{"formula": "an adlayer of atomic N on Si-terminated CoSi2(111)", "case": "1.12 nm² cell", "xc": "optB88-vdW//rev-vdW-DF2", "remark": "not checked against measurements", "average formation energy per adsorbate at a coverage of 0.9 nm⁻², relative to gas-phase N₂ [eV]": 0.38}
{"formula": "H-passivated Si(100)-2×1 surface made up of H–Si–Si–H dimers", "case": "band of the antisymmetric deformation of CH3 bonded to O (3 modes per cell) at the reacting site after the step Si-H* + Si(nPr)(OMe)3 → Si-Si(nPr)(OMe)2* + MeOH, 1.2 nm² per periodic cell", "xc": "r²SCAN+rVV10", "remark": "not checked against measurements; this method's intensities are noisy on Si and Ge, and weak ones by twofold or more; the product may have lower forms", "infrared band strength per cell for out-of-plane polarisation [km/mol]": 4.5}
{"formula": "gas-phase reaction Ge(SMe)4 → Ge(SMe)3 + SMe", "xc": "PBE0-D3(BJ)", "remark": "not checked against measurements", "BDE at 298 K [kJ/mol]": 294.3, "ΔS of reaction at T = 298 K and p = 1 bar [J/(mol K)]": 191}
{"formula": "diamond (carbon)", "case": "Cl_C, charge +1, spin 1, about C2v symmetry, nucleus: Cl with 4 C at 1.69 to 2.03 Å, part of the defect, 2.03 Å from the atom with the most spin", "xc": "HSE06", "remark": "the isotropic part lacks core polarization; in a test radical the isotropic part was over 25% off the all-electron value", "³⁵Cl principal hyperfine coupling constant of smallest magnitude [MHz]": 250, "intermediate-magnitude principal value of the ³⁵Cl hyperfine tensor [MHz]": 270, "largest-magnitude principal value of the ³⁵Cl hyperfine tensor [MHz]": 286}
{"formula": "gas-phase dissociative ionization e⁻ + GeMe2(OMe) → GeMe(OMe)⁺ + CH3 + 2 e⁻", "xc": "CCSD(T)//ωB97X-D3(BJ)", "remark": "not checked against measurements", "reaction threshold energy from thermochemistry at 0 K [eV]": 9.83}
{"formula": "gas-phase dissociation WCl5(NCMe)⁻ → WCl4(NCMe) + Cl⁻", "case": "NCMe: acetonitrile", "xc": "ωB97M-V//ωB97X-D3(BJ)", "remark": "not checked against measurements", "E_diss at 0 K [eV]": 2.08}
{"formula": "zirconium antimonide (Zr₂Sb)", "sg": "No. 139", "case": "r²SCAN geometry", "xc": "r²SCAN + Boltzmann transport with a constant mean free path", "remark": "not checked against measurements", "orbital MR (B ⊥ I, Bλ = 100 T nm, three-axis average) [%]": 2.3, "orbital MR (B ⊥ I, Bλ = 1000 T nm, three-axis average) [%]": 60, "orbital magnetoresistance with field parallel to current (average of three axes, B times mean free path = 100 T nm) [%]": 1.1, "orbital magnetoresistance with field parallel to current (average of three axes, B times mean free path = 1000 T nm) [%]": 20}
{"formula": "the gas-phase reaction SiMe2Cl2 → SiMeCl2 + Me", "xc": "a collision-limit estimate on CCSD(T)//PBE0-D3(BJ)", "remark": "not checked against measurements", "log10 k∞ (s⁻¹), upper bound, 200 °C": -24.1, "log10 k∞ (s⁻¹), upper bound, 300 °C": -16.6, "log10 k∞ (s⁻¹), upper bound, 400 °C": -11.4}